- amorphous In-Ga-Zn oxide (In:Ga:Zn = 2:1:2), In atom (bonded to 5 O; 2.93 Å from the defect) at an O vacancy (charge 0; the missing O was bonded to 2 In and 2 Zn; nearest metals Zn at 1.8 Å, In at 1.9 Å, Zn at 2.2 Å, In at 2.5 Å and In at 2.9 Å): r2SCAN meta-GGA (remark: such values missed their lab check, which had only other elements; a learned potential made the glass; it may ionize in a larger cell) ¹¹⁵In C_Q 93 MHz, EFG asymmetry parameter η 0.76
- low-density a-InGaZnO4 (ρ = 5.24 g/cm³), In atom (bonded to 5 O at 2.03 to 2.25 Å), defect-free, quenched sample 7: LAK on r2SCAN geometries (remark: such values missed their lab check, which had only other elements; a learned potential made the glass) ¹¹⁵In C_Q -258 MHz